compound	system	theory	remark	result
the aqueous oxidation of the Ge-Si bond of GeH(SiH3)(OH)-SiH3 (a cluster model of SiGe) by H2O2 with HCl	3 further explicit waters, etchant at 1 mol/L, its parts already together, multistep oxidation	r2SCAN-D4/SMD//B3LYP-D4	this method missed its lab check; ωB97M-V's barriers for Ge and SiGe are far above those from measured etch rates	Gibbs energy barrier at 25 °C (largest rise from the reactants or any minimum reached first) 75.1 kJ/mol; log10 of the Eyring rate per bond in s⁻¹ (25 °C, 1 mol/L of preassociated etchant) -0.4
aqueous-phase reaction between HF2⁻ and SiH(OSiH3)2–OSiH3 (hydrogen silsesquioxane cluster model) that breaks the Si–O bond	3 additional H2O treated explicitly, etchant at 1 mol dm⁻³, associative route as a second alternative to the lowest found	PBE0-D3(BJ)/SMD//B3LYP-D4	this method missed its lab check; rough, as a constrained structure stands in for a saddle	Gibbs energy barrier at 25 °C (largest rise from the reactants or any minimum reached first) 62.2 kJ/mol
the aqueous cleavage of the Si-H bond of SiH(NH2)2-H (a cluster model of hydrogen-rich nitride or polysilazane) by HF	3 further explicit waters, etchant at 1 mol/L, associative path	LC-ωPBE-D3(BJ)/SMD//B3LYP-D4	this method missed its lab check; probably overstates the barrier, as another protonated group would leave first	Gibbs energy barrier at 25 °C (largest rise from the reactants or any minimum reached first) 87.1 kJ/mol; log10 of the Eyring rate per bond in s⁻¹ (25 °C, 1 mol/L of etchant) -2.5
Si-O bond cleavage in Si(OH)3-OH by H3PO4 in aqueous solution	extra explicit waters: 6, etchant: 1 M, mechanism: associative	ωB97M-V/C-PCM//B3LYP-D4	this method missed its lab check	Gibbs energy barrier at 25 °C (largest rise from the reactants or any minimum reached first) 71.3 kJ/mol; log10 of the Eyring rate per bond in s⁻¹ (25 °C, 1 mol/L of etchant) 0.3
HF2⁻-mediated Si–N bond breaking in the Si(NH2)3-NH2 cluster model of silicon nitride in water	with 1 more explicit water and 1 M etchant, adduct-forming associative path	ωB97M-V/SMD//B3LYP-D4	this method missed its lab check; with so few waters the barrier may be far off; ωB97M-V's Si-N barriers are far below those from measured etch rates	Gibbs energy barrier at 25 °C (largest rise from the reactants or any minimum reached first) 56.4 kJ/mol; log10 of the Eyring rate per bond in s⁻¹ (25 °C, 1 mol/L of etchant) 2.9; log10 of the second-order Eyring rate constant per bond in L mol⁻¹ s⁻¹ (25 °C, dilute limit) 2.9
the aqueous cleavage of the In-As bond of In(OH)2(H2O)-AsH2 (a cluster model of InAs) by OH⁻	2 further explicit waters, etchant at 1 mol/L, an alternative to the lowest path found, hydrolysis	ωB97M-V/C-PCM//B3LYP-D4	this method missed its lab check; a structure keeps a stray imaginary mode; the vibrations don't confirm a saddle; the metal has fewer neighbors than in many solids, so may react far more easily than its film; the metal may hold too few waters; ωB97M-V's barriers on metals are below measured ones	Gibbs energy barrier at 25 °C (largest rise from the reactants or any minimum reached first) 171.0 kJ/mol
the aqueous cleavage of the Ge-Si bond of GeH(SiH3)(OH)-SiH3 (a cluster model of SiGe) by HF2⁻ with NH4⁺	3 further explicit waters, etchant at 1 mol/L, its parts already together, direct path with no adduct	ωB97M-V/C-PCM//B3LYP-D4	this method missed its lab check; ωB97M-V's barriers for Ge and SiGe are far above those from measured etch rates	Gibbs energy barrier at 25 °C (largest rise from the reactants or any minimum reached first) 149.8 kJ/mol; log10 of the Eyring rate per bond in s⁻¹ (25 °C, 1 mol/L of preassociated etchant) -13.4
ClO⁻-mediated Ge–Ge bond oxidation of the Ge model cluster Ge(GeH3)3–GeH3 in water	one-step oxidation pathway at c_etchant = 1 M, model with 3 additional explicit H₂O	r2SCAN-D4/SMD//B3LYP-D4	this method missed its lab check; only the oxidant's O transfer was searched, and its Cl transfer may be much faster; ωB97M-V's barriers for Ge and SiGe are far above those from measured etch rates	Gibbs energy barrier at 25 °C (largest rise from the reactants or any minimum reached first) 76.8 kJ/mol; log10 of the Eyring rate per bond in s⁻¹ (25 °C, 1 mol/L of etchant) -0.7
Si–Ge bond oxidation reaction between SiH(GeH3)2-GeH3 (cluster representation of SiGe) and the aqueous H2O2/HF system	+3 explicit H2O, [preassociated etchant] = 1 M, stepwise oxidation	r2SCAN-D4/SMD//B3LYP-D4	this method missed its lab check; ωB97M-V's barriers for Ge and SiGe are far above those from measured etch rates	Gibbs energy barrier at 25 °C (largest rise from the reactants or any minimum reached first) 110.6 kJ/mol; log10 of the Eyring rate per bond in s⁻¹ (25 °C, 1 mol/L of preassociated etchant) -6.6
aq. H2O2 oxidation of GeH(GeH3)(SiH3)-SiH3 (Ge-Si bond, SiGe cluster model)	microsolvated by 3 additional H2O, etchant at 1 M, multistep oxidative route, not the lowest identified	ωB97M-V/SMD//B3LYP-D4	this method missed its lab check; ωB97M-V's barriers for Ge and SiGe are far above those from measured etch rates	Gibbs energy barrier at 25 °C (largest rise from the reactants or any minimum reached first) 134.2 kJ/mol
the aqueous cleavage of the Si-Ge bond of Si(GeH3)(OH)2-GeH3 (a cluster model of SiGe) by F⁻	2 further explicit waters, etchant at 1 mol/L, associative path	r2SCAN-D4/SMD//B3LYP-D4	this method missed its lab check; ωB97M-V's barriers for Ge and SiGe are far above those from measured etch rates	Gibbs energy barrier at 25 °C (largest rise from the reactants or any minimum reached first) 24.5 kJ/mol; log10 of the Eyring rate per bond in s⁻¹ (25 °C, 1 mol/L of etchant) 8.5
cleavage of SiH2(NH2)-SiH3 at its Si-Si bond by HF in water, as a cluster model for silicon-rich nitride	3 extra explicit H2O, [etchant] = 1 M, associative alternative to the lowest pathway found	r2SCAN-D4/SMD//B3LYP-D4	this method missed its lab check; rough, as a constrained structure stands in for a saddle	Gibbs energy barrier at 25 °C (largest rise from the reactants or any minimum reached first) 103.9 kJ/mol
breaking of the Si–N bond by an aqueous H2PO4⁻ ion in a Si(OSiH3)3-NHSiH3 cluster representing silicon oxynitride	extra explicit waters: 3, etchant: 1 M, mechanism: associative	ωB97M-V/SMD//B3LYP-D4	this method missed its lab check; ωB97M-V's Si-N barriers are far below those from measured etch rates	Gibbs energy barrier at 25 °C (largest rise from the reactants or any minimum reached first) 65.3 kJ/mol; log10 of the Eyring rate per bond in s⁻¹ (25 °C, 1 mol/L of etchant) 1.4; log10 of the second-order Eyring rate constant per bond in L mol⁻¹ s⁻¹ (25 °C, dilute limit) 1.4
aqueous Ti–N bond cleavage by H2O2 (O–O bond intact) in the TiF3-NHTi(OH)3 cluster model of an oxidized titanium nitride surface	explicit solvation by 3 further H2O, 1 mol dm⁻³ etchant, mechanism in which the metal first coordinates the new ligand	LC-ωPBE-D3(BJ)/SMD//B3LYP-D4	this method missed its lab check; the metal has fewer neighbors than in many solids, so may react far more easily than its film; the metal may hold too few waters; ωB97M-V's barriers on metals are below measured ones; forms with a further bridge, which can be much lower, were left out	Gibbs energy barrier at 25 °C (largest rise from the reactants or any minimum reached first) 26.2 kJ/mol; log10 of the Eyring rate per bond in s⁻¹ (25 °C, 1 mol/L of etchant) 8.2
aq. H2O2 oxidation of AlCl2(H2O)-AsH2 (Al-As bond, AlAs cluster model)	3 additional explicit water molecules, 1 M etchant, stepwise oxidation	PBE0-D3(BJ)/SMD//B3LYP-D4	this method missed its lab check; B3LYP-D4 and ωB97M-V disagree, so the saddle may be misplaced; the metal has fewer neighbors than in many solids, so may react far more easily than its film; the metal may hold too few waters; ωB97M-V's barriers on metals are below measured ones	Gibbs energy barrier at 25 °C (largest rise from the reactants or any minimum reached first) 70.4 kJ/mol; log10 of the Eyring rate per bond in s⁻¹ (25 °C, 1 mol/L of etchant) 0.5
the aqueous cleavage of the Si-O bond of Si(OSiH3)(OH)2-OSiH3 (a cluster model of SiO2) by HF2⁻	no further explicit waters, etchant at 1 mol/L, associative path	PBE0-D3(BJ)/SMD//B3LYP-D4	this method missed its lab check; with so few waters the barrier may be far off	Gibbs energy barrier at 25 °C (largest rise from the reactants or any minimum reached first) 44.3 kJ/mol; log10 of the Eyring rate per bond in s⁻¹ (25 °C, 1 mol/L of etchant) 5.0